| formula | case | theory | remark | mean length of the stretching bonds [Å] |
|---|---|---|---|---|
| clean (100) face of germanium with p(2×2)-ordered buckled dimers | band of the Ge-N stretch of N bonded to two C and Ge (mixed with the motion of the slab's own bonds; the lower in wavenumber of 2 such; one mode per cell) at the reacting site after the step Hf(NEtMe)4 → Hf(NEtMe)3* + NEtMe*, 1.3 nm² cell | PBEsol | another conformer than in r2SCAN+rVV10; the product may have lower forms | 1.880 |